Simulation summary

We ran ωB97M-V/SMD//B3LYP-D4 with no outer waters on aqueous [Hf(C8H4O4)(OH)2(H2O)3] (distorted pentagonal bipyramidal, singlet, ligand bound by 2 carboxyl O; ligand, in any protonation state: phthalate) and found that its WBI_min(Hf–O_carboxyl) is 0.46, its highest Hf–O(carboxyl) Wiberg bond order is 0.54, its Hf–OH Wiberg bond index (min) is 0.77, its highest Wiberg bond index (WBI) between Hf and a hydroxide ligand is 0.87, its lowest Hf–O(H2O) WBI is 0.31 and its WBI_max(Hf–OH₂) is 0.32.